r2SCAN+rVV10 gives TiSc3Cs3S8 [R-3m] a ΔE(VB1–VB2) of 0.00 eV.
DFT (r2SCAN) predicts that CuTb3SiS7 [P63] has a ΔE(VB1–VB2) of 0.00 eV.
r2SCAN+rVV10 predicts that KSr2YBr8 [P2/m] has a ΔE(VB1–VB2) of 0.15 eV.
DFT (r2SCAN) predicts that VSrAsO6 [P-31c] has a ΔE(VB1–VB2) of 0.00 eV.
DFT (r2SCAN) gives Mg3Ag2F8 [C2/m] a ΔE(VB1–VB2) of 0.00 eV.
r2SCAN+rVV10 gives C4H32Ca3O26P2 [P-1] a ΔE(VB1–VB2) of 0.01 eV.
r2SCAN+rVV10 predicts that MgSb2F8 [C2/m] has a ΔE(VB1–VB2) of 0.09 eV.
r2SCAN+rVV10 predicts that SrInAlTe4 [P4/nbm] has a ΔE(VB1–VB2) of 0.03 eV.
r2SCAN+rVV10 predicts that thallium cadmium triiodide [Pnma] has a ΔE(VB1–VB2) of 0.00 eV.
DFT (r2SCAN) gives NpBi2YO8 [Cmmm] a ΔE(VB1–VB2) of 1.31 eV.
r2SCAN+rVV10 gives elpasolite Cs2KScCl6 [Fm-3m] a ΔE(VB1–VB2) of 0.00 eV.
r2SCAN+rVV10 predicts that K5HCl4 [Immm] has a ΔE(VB1–VB2) of 2.18 eV.
r2SCAN+rVV10 predicts that C12H15N3O4 [P1] has a ΔE(VB1–VB2) of 0.15 eV.
DFT (r2SCAN) gives LiMoO6P [P21/c] a ΔE(VB1–VB2) of 0.00 eV.
r2SCAN+rVV10 gives ZnPbBr4 [I41/amd] a ΔE(VB1–VB2) of 0.00 eV.
DFT (r2SCAN) predicts that MoBaNaN3 [C2/c] has a ΔE(VB1–VB2) of 0.33 eV.